Computed values

r2SCAN meta-GGA run on BeCdO2 in Pmc21 finished: energy relative to the Pmn21 structure = -20.29 meV/atom